Computed values

Calculations on a film of Al(110) on BeS(110) with r2SCAN+rVV10 yield a shortest nearest-neighbor distance across the interface of 2.46 angstrom and an interface dipole potential step ΔV of 0.0591 eV.

Calculations on R-3m Pt3Te4(0001) on P-3c1 Mg4Ta2O9(0001) with r2SCAN+rVV10 yield a shortest nearest-neighbor distance across the interface of 3.02 angstrom and an interface dipole potential step ΔV of 0.0848 eV.